| compound | method | remark | result |
|---|---|---|---|
| Zr(0001) on NiSi(011) (MnP structure) | r2SCAN+rVV10 | - | spacing 1.42 Å |
| a-Ta0.7La0.3O1.6N0.4/GaN interface | r²SCAN | a learned potential made the glass | insulator density 7.345 g/cm³; insulator's optical permittivity 4.604 |
| Al0.5Ga0.5As0.4375P0.5625/Zn0.125Cd0.25Mg0.625S heterostructure, strained to Ge (110) | HSE06 with spin–orbit coupling | this method failed a lab check: barrier for electrons | electron barrier from the first layer into the second -0.291 eV |
| W(110)/Si2N2O(110) interface | r2SCAN+rVV10 | this method failed its lab check | work of separation 2.39 J/m²; work of adhesion (at most twice the metal's surface energy) 2.39 J/m²; contact angle 113 degrees |
| a-Mg0.8Ta0.2O1.3/GaN interface | r²SCAN | a learned potential made the glass | insulator density 4.536 g/cm³; insulator's optical permittivity 3.135 |
| cubic HoTe(100) on hexagonal CdS(10-10) | r2SCAN+rVV10 | this method failed a lab check: work of separation | work of separation 0.85 J/m² |
| fcc Pb(100) on hexagonal BN(0001) | r2SCAN+rVV10 | this method failed a lab check: work of separation | work of separation 0.32 J/m² |
| Fd-3m Si(111) on C2/c ZnSiO3(100) | r2SCAN+rVV10 | - | shortest distance across 1.68 Å |